Crystal  Case  Functional  Remark  Minimum removal energy over the sites sampled, any ligands coming from the surface [eV]
initially bare GaAs(110) surface at HBr coverage of 6.7 nm⁻²  removal of one surface atom as GaBr(g), periodic surface cell, 1.35 nm² in area  HSE06//r²SCAN+rVV10  not checked against measurements; a rebuilt layer, which a real surface needn't reach; an upper bound  1.82